crystal; method; computed minimum direct band gap [eV]; density [g cm⁻³]; energy relative to competing phases [meV/atom]
braggite (Pt3PdS4); HSE; 1.02; 9.92; 45